Calculated properties

compound, space group, method, result
Ga2Zn3La, C2/m, r²SCAN, mean La Bader volume 23.4 Å3; mean Zn Bader volume 16.6 Å3; mean Ga Bader volume 20.1 Å3
InAgCu, Ima2, r²SCAN, mean Cu Bader volume 13.7 Å3; mean Ag Bader volume 18.8 Å3; mean In Bader volume 19.1 Å3